When a surface Si atom (bonded to H, 2 Si and Ge; 0.1 Å below the surface's top heavy atom) of H:Si0.5Ge0.5(100)-(2×1) with both atoms of every dimer singly H-terminated is calculated with r²SCAN on r²SCAN+rVV10 geometries (remark: one random arrangement of the alloy), the net Bader charge of the silicon atom in the ground state is 0.71 e and the Si Bader charge (core-hole state, incl. hole charge) is -0.53 e. We ran rev-vdW-DF2 on decomposition of adsorbed CH2CH to adsorbed CH2 and adsorbed CH on the Pt(111) surface (remark: this method missed its lab check) and found that its energy barrier for the surface reaction from the adsorbed initial state is 1.52 eV. When an Al atom (in C3H10AlN; bonded to H and N, and to Ni and Si of the surface) of reacted AlH3(NMe3) (split into C3H11AlN (on Ni and Si) and H (on Si)) on clean (010) face of orthorhombic NiSi (Pnma, shortest axis b) (coverage 0.89 per nm²) is calculated with r²SCAN ΔSCF on r²SCAN+rVV10 geometries (remark: its lab check passed, but had no case like this; the thin slab distorts; the surface is metastable, as it has a lower form; its calibration, in a metal, may not carry over; other products may be lower), the Al 2p3/2 binding energy (referenced to the Fermi level, calibrated to one measured line) is 73.60 eV. When a surface O atom (bonded to Si, and to Mo of the adsorbate; 0.1 Å below the adsorbate-free surface's top heavy atom) beside the adsorbed product of the step O-H* + MoO2Cl2 → O-MoO2Cl* + HCl on Si(111) with a full monolayer of OH in on-top sites (coverage 0.87 per nm²) is calculated with r²SCAN ΔSCF on r²SCAN+rVV10 geometries (remark: its lab check passed, but had no case like this; an idealized termination; the product may have lower forms; less sure, as electrons probably drifted into a level that the hole pulls down), the O 1s XPS binding energy referred to the vacuum level of the surface before adsorption and calibrated to a single measured peak is 536.47 eV. When an interstitial O2 molecule in amorphous In-Ga-Zn oxide (In:Ga:Zn = 10:1:1) (at a site beside a void where it rests at charge 0 as a triplet O2 molecule, with O bonded to In at 2.61 Å, and O bonded to Zn at 2.40 Å, Fermi level at the conduction band minimum, against O2 gas) is calculated with DD-PBE0 (remark: a learned potential made the glass; not checked against measurements, and a related check on crystals missed; without dispersion; one site in one model), the E^f (q = 0) is 1.69 eV, the E^f (q = -1) is 0.85 eV and the E^f (q = -2) is 0.15 eV. When surface V_Al on ZrAl(001) (CrB prototype, Al/Zr termination) (ideal cut) is calculated with r²SCAN (remark: this method missed its lab check on pure metals' adatoms; may include the magnetism of the slab's underside; this ideal face wouldn't be stable in equilibrium), the hopping barrier along [100] is 0.97 eV and the Q_∥ (E_f + E_m) for diffusion parallel to [100], stoichiometric crystal at 300 °C is 1.60 eV. When an O atom (bonded to 1 Ga and 3 Zn; 2.84 Å from the defect) at interstitial H (charge +1; as a hydroxyl; nearest metals Ga at 2.3 Å, In at 2.5 Å, Ga at 2.5 Å, Zn at 2.6 Å and Ga at 2.7 Å) in amorphous InGaZnO4 cooled from the melt at 270 K/ps is calculated with r²SCAN (remark: such values missed their lab check; a learned potential made the glass), the oxygen-17 quadrupolar coupling C_Q is -3.18 MHz and the electric field gradient asymmetry parameter is 0.77. When a Ga atom (bonded to 5 O; 2.66 Å from the defect) at an O vacancy holding two H (charge +2; as one H on metal and a hydroxyl; the missing O was bonded to 1 In and 2 Ga; nearest metals In at 1.8 Å, Ga at 1.8 Å, Ga at 2.7 Å, Ga at 2.9 Å and Ga at 3.5 Å) in amorphous In-Ga oxide (In:Ga = 3:1) is calculated with LAK on r²SCAN geometries (remark: such values missed their lab check; a learned potential made the glass), the ⁷¹Ga QCC (C_Q) is 14.1 MHz. When [Al(N(CH3)2)2(Me-amd)] adsorbed on a (110)-oriented IrAl substrate with a mixed Al/Ir terminating layer (Me-amd: N,N'-dimethylacetamidinate) is calculated with rev-vdW-DF2 (remark: this method missed its lab check), the binding energy to the surface (negative if bound) is -2.84 eV and the formation energy w.r.t. Al(s) + CH4(g) + NH3(g) + H2(g) is 3.87 eV. When the reaction O-[C4H12NSi]* + MoO2Br2 → O-MoOBr2(O[C4H12NSi])* at a full inhibitor layer of bis(dimethylamino)dimethylsilane (bound by SiMe2(NMe2)2 + H* → SiC4H12N* + C2H7N; 2.1 per nm²), less one molecule per cell, on a-SiO2 with a surface OH coverage of 4.1 per nm² (1.45 nm² cell) is calculated with r²SCAN+rVV10 (remark: not checked against measurements; an unconfirmed saddle; one patch of a glass that a learned potential made; the reference layer relaxed to a lower form; the slab has a lower form), the E_TS relative to the separated reactants is 0.87 eV and the ΔE‡ (from the adsorbed state) is 1.65 eV. We ran transition-state theory on r²SCAN+rVV10 on the reaction Mg(C5H5)2(g) + H* → MgC5H5* + C5H6(g) (exchange with a surface group; the molecule's C atom bonds to the surface group's H atom, and the rest of the molecule stays on the surface) at a surface Al atom on H-terminated AlN(0001) (H on three top atoms in four, 1.00 nm² cell) (remark: not checked against measurements; the products lie above the transition state) and found that its log10(k/s⁻¹) from an intermediate at 1100 °C is 5.0, its log10(k/s⁻¹) from an intermediate at 1350 °C is 6.3 and its log10(k/s⁻¹) from an intermediate at 1600 °C is 7.2. When the gas-phase dissociation CHCl3 → CHCl2 + Cl is calculated with CCSD(T)//ωB97X-D3(BJ) (remark: not checked against measurements), the BDE at 0 K is 3.13 eV. When a slab model of the tetragonal ZrO2 (112) surface (P42/nmc, free-standing, 16 cation layers) (indexed on a 3.6 × 3.6 × 5.2 Å cell, bare) is calculated with r²SCAN+rVV10 (remark: not checked against measurements; the k-mesh can miss a band edge), the ionization energy averaged over both surfaces is 6.33 eV, the electron affinity averaged over both surfaces is 2.42 eV and the calculated E_g (counting any surface states) is 3.91 eV. We ran r²SCAN+rVV10 on tetragonal (P42/nmc) ZrO2 with La on 6.25% of the cation sites, Ge on 3.12% of the cation sites and compensating vacancies on 1.56% of the O sites (stress-free, one quasi-random Zr29La2GeO63 cell) (remark: not checked against measurements) and found that its calculated E_g (counting any defect levels) is 4.38 eV. We ran PBEsol + Landauer transport on substitutional Mo on Ti sites at the (011) twin boundary in C54 TiSi2 (3.53 solute atoms per nm², with a the shortest axis and c the longest) (remark: the same calculation in r2SCAN missed its lab check on pure metals' clean boundaries; the solute hardly binds there; the solute's site lies off the boundary plane; may not be converged) and found that its solute-induced increase in specific grain boundary resistance is 0.622 fΩ m², its RA product is 1.41 fΩ m², its ⟨R⟩, average electron reflection probability is 46.2 % and its Landauer conductance per unit cross-sectional area is 0.3287 ×10¹⁵ S/m². When the reaction Si-OH + NH3 → Si-NH2 + H2O of one molecule with one Si-OH bond in amorphous SiO2 network averaging 1/6 OH group per Si atom (model stoichiometry Si36O75H6) (at one 1.61 Å bond picked for a low transition state, with the attacked Si bonded to 4 O, and the leaving O to 1 H and 1 Si at an angle of 125° to the bond) is calculated with transition-state theory on r²SCAN+rVV10 (remark: not checked against measurements; the glass is a bond-switching model; other bonds change too; includes the molecule's move from another atom, where it may react more easily; rough, as the saddle's unstable mode wasn't resolved; no tunnelling or back reaction), the log10 of the pre-exponential factor in s⁻¹ at 25 °C, including the zero-point contribution is 12.8, the log10 rate coefficient (s⁻¹, molecule already at the bond, 400 °C) is 3.6, the log10 of the pre-exponential factor in s⁻¹ at 400 °C, including the zero-point contribution is 12.7, the log10 rate coefficient (s⁻¹, molecule already at the bond, 900 °C) is 7.4 and the log10 of the pre-exponential factor in s⁻¹ at 900 °C, including the zero-point contribution is 12.7. When HfCl4 adsorbed on a full inhibitor layer of 1,2,4-triazole (bound by triazole → C2H2N3* + ½ H2; 5.4 per nm²), less one molecule per cell, on bare Cu(111) (1.48 nm² cell) is calculated with transition-state theory on rev-vdW-DF2//r²SCAN+rVV10 (remark: not checked against measurements; the inhibitors move aside, over an unknown barrier; with estimated vibrations), the activation energy for molecular desorption from the Arrhenius equation at 250 °C is 1.39 eV, the log10(k_des/s⁻¹) for molecular desorption at 150 °C is 0.2, the log10(k_des/s⁻¹) for molecular desorption at 250 °C is 3.4 and the log10(k_des/s⁻¹) for molecular desorption at 350 °C is 5.6. When N adlayer on the mixed Co/Si-terminated CoSi2(110) surface (1.21 nm² cell) is calculated with harmonic free energies on rev-vdW-DF2 (remark: not checked against measurements; rough, and ignores reactions), the equilibrium coverage at 200 °C and 10 Pa N2 is 0.0 per nm², the equilibrium coverage at 300 °C and 10 Pa N2 is 0.0 per nm² and the equilibrium coverage at 400 °C and 10 Pa N2 is 0.0 per nm². We ran LAK on r²SCAN geometries on an In atom (neighbours O at 2.05, 2.09, 2.16, 2.32 and 2.39 Å; nearest metal Zn at 2.77 Å; 2.05 Å from the defect) at an O vacancy (charge +1; the missing O was bonded to 3 In and 1 Zn; nearest metals Zn at 1.9 Å, In at 2.1 Å, In at 2.6 Å, In at 2.6 Å and In at 3.2 Å) in amorphous oxide with a metal composition of In:Ga:Zn = 2:1:3 (remark: not checked against measurements; a learned potential made the glass; it may ionize in a larger cell; the isotropic part lacks core polarization; this form is never the stable one in HSE06) and found that its A_iso(¹¹⁵In) is 1220 MHz, its weakest principal hyperfine coupling to the indium-115 nucleus is 1137 MHz, its intermediate-magnitude principal value of the ¹¹⁵In hyperfine tensor is 1143 MHz and its principal hyperfine parameter A_ii of ¹¹⁵In (largest in magnitude) is 1381 MHz. We ran LDA on an antiparallel SnSe2 homobilayer with an interlayer registry midway between AbC AcB and AbC BaC (sites lettered from the bottom, anions in capitals, doped by two symmetric gates, carriers at 300 K, atoms held fixed) (remark: not checked against measurements) and found that its electronic free energy relative to AbC AcB stacking with 3×10¹³ holes per cm² is 32.38 meV per unit cell, its electronic free energy relative to AbC AcB stacking with 1×10¹³ holes per cm² is 32.10 meV per unit cell, its electronic free energy relative to AbC AcB stacking with 0.3×10¹³ holes per cm² is 31.98 meV per unit cell, its electronic free energy relative to AbC AcB stacking with no carriers is 31.93 meV per unit cell, its electronic free energy relative to AbC AcB stacking with 0.3×10¹³ electrons per cm² is 31.20 meV per unit cell and its electronic free energy relative to AbC AcB stacking with 1×10¹³ electrons per cm² is 29.64 meV per unit cell. When the gas-phase dissociative ionization e⁻ + VO(OMe)2 → VO(OMe) + OCH3⁺ (rearranged) + 2 e⁻ is calculated with ωB97M-V//ωB97X-D3(BJ) (remark: not checked against measurements; unsure, as CCSD(T) disagrees), the thermochemical threshold at 0 K is 11.27 eV. We ran PBEsol on a (001) superlattice of rock-salt MgO and CaO (2 and 2 cation planes in turn, stress-free, space group P4/nmm, pseudocubic axes a ≤ b, single domain at 0 K and fixed strain) (remark: not checked against measurements; r2SCAN+rVV10 misses the rise in permittivity seen in real (Be,Mg)O films) and found that its ⟨ε_s⟩ is 30.0, its out-of-plane static dielectric constant is 11.6, its ε_s along a is 39.2, its static dielectric constant along b is 39.2 and its ε_c(0) is 11.6. We ran PBEsol on r²SCAN geometries on a nickel dopant on a carbon site (Ni_C) in ditungsten carbide [P-31m, trigonal] (the lowest of the inequivalent sites, rich limits set by the pure elements or spontaneous vacancies, ignoring other compounds) (remark: not checked against measurements) and found that its Ni impurity formation energy in the W-rich limit, referenced to bulk Ni is 3.50 eV and its Ni impurity formation energy in the C-rich limit, referenced to bulk Ni is 3.70 eV. We ran r²SCAN+rVV10 on polar orthorhombic HfO2 (space group Pca2_1) with 6.25% of the cations replaced by La and 6.25% by Nb (stress-free, one quasi-random Hf28La2Nb2O64 cell) and found that its effective coordination number of O is 3.3 and its average first-shell bond length of O is 2.130 angstrom. When an isolated neutral Xe–Tl atom pair (lowest electronic state found, relative to the separate atoms) is calculated with scalar-relativistic PBE0 (remark: not checked against measurements; lacks spin-orbit coupling, which matters here), the interaction energy at a separation of 3.25 Å is 0.073 eV and the interaction energy at a separation of 3.5 Å is -0.002 eV. When rock-salt zirconium monophosphide (r2SCAN structure) is calculated with r²SCAN + SOC, the ballistic conductance per unit area across the (001) plane is 0.698 ×10¹⁵ S/m², the ballistic conductance per unit area across the (110) plane is 0.795 ×10¹⁵ S/m² and the ballistic conductance per unit area across the (111) plane is 0.837 ×10¹⁵ S/m². We ran HSE06 ΔSCF on r²SCAN geometries on a Zn atom (with a share of the trapped electrons; neighbours O at 1.93, 2.08 and 2.14 Å; nearest metal Ga at 2.41 Å; 3.67 Å from the defect) at interstitial H (charge -1; as a hydroxyl; nearest metals Ga at 2.4 Å, Zn at 2.4 Å, Ga at 2.7 Å, Ga at 2.8 Å and Ga at 2.8 Å) in amorphous Ga-Zn-O with Ga:Zn = 1:1 (remark: not checked against measurements; a learned potential made the glass; metals trap two of the electrons, and in HSE06 such forms are almost never as stable as charge +1; includes a lasting rearrangement of the glass; without the cell's charged background, about 0.2 eV higher per unit of positive charge) and found that its ΔBE(Zn 2p) relative to the Zn mean in the defect-free film is -0.48 eV. When tetragonal (P42/nmc) HfO2 with In on 3.12% of the cation sites and Nb on 3.12% of the cation sites (stress-free, one quasi-random Hf30InNbO64 cell) is calculated with PBEsol (remark: the same calculation in r2SCAN+rVV10 missed its lab check; functionals disagree widely), the mean static relative permittivity at constant strain is 95.0, the smallest principal static relative permittivity, strain-clamped is 18.2, the intermediate principal static dielectric constant at constant strain is 124.5 and the ε_max^S (static, largest principal value) is 142.2. We ran r²SCAN+rVV10 on rescaled r²SCAN geometries on boron at an interstitial site (B_i) in ruthenium [P63/mmc, hexagonal] (most stable site, B next to 6 Ru, B taken from B2H6 with release of H2) (remark: the same calculation in r2SCAN missed its lab check on heats of solution) and found that its energy of solution ΔE_sol (ZPE not included) is 1.05 eV and its energy of solution corrected for zero-point vibrations using r2SCAN frequencies is 0.74 eV. When a C atom (bonded to O and Ir of the surface) of reacted CF (split into CO (with O from the slab, on Ir) and F (on Ir)) on (111) surface of iridium with 25% of its fcc hollows occupied by oxygen in a 2×2 superstructure (coverage 0.98 per nm²) is calculated with RPBE ΔSCF on r²SCAN+rVV10 geometries (remark: not checked against measurements; other products may be lower), the C 1s CLS relative to C coordinated to 4 H in an isolated CH4 molecule, with the pre-adsorption surface work function added is 0.47 eV. When the reaction B-O + HF → B-F + H-O of one molecule with one B-O bond in BSG (Si30B8O72, B:Si = 4:15) (at one 1.36 Å bond picked as typical, with the attacked B bonded to 3 O, and the leaving O to 1 B and 1 Si at an angle of 125° to the bond) is calculated with r²SCAN+rVV10 (remark: this method missed its lab check on reaction energies; the glass is a bond-switching model; the attacked bond doesn't fully break), the free energy change of the reaction at 25 °C with every gaseous species at 1 bar is 0.05 eV, the free energy change of the reaction at 400 °C with every gaseous species at 1 bar is 0.63 eV and the free energy change of the reaction at 900 °C with every gaseous species at 1 bar is 1.38 eV. We ran scalar-relativistic CCSD(T) on an isolated pair of neutral Ne and Ru atoms (lowest electronic state found, spin-unrestricted) (remark: unlike r2SCAN's) and found that its twice the total spin projection (2S_z) at 0.25 Å is 0.00.